a-InGaZnO₄ (low density, 5.24 g/cc), Ga atom (bonded to 4 O at 1.83 to 1.87 Å), pristine, quenched model 4
functional: HSE06 on r²SCAN geometries
remark: such values missed their lab check; a learned potential made the glass
⁷¹Ga C_Q: 12.0 MHz